DFT results

Compound & Symmetry & Case & Theory & Remark & Energy of formation [eV] \\
\hline
Au5Ag4Zn4 & P-1 & neutral Au vacancy (next to 8 Au and 4 Zn), 26-atom cell, from the pure elements & DFT (r2SCAN) & - & 0.48 \\
W3MoSe4Te4 & P-6m2 & neutral antisite Mo on the W sublattice (next to 3 Se and 3 Te), relative to the pure elements, supercell of 48 atoms & hybrid DFT (HSE06) & doubtful: it includes the strain energy of another functional's geometry & -0.54 \\